First-principles data

## Al2TaPO8 (P2)
DFT-PBEsol results
enthalpy of formation: -2.7 eV/atom

## In7AlN7As (Pm)
DFT-PBEsol results
enthalpy of formation: -0.1 eV/atom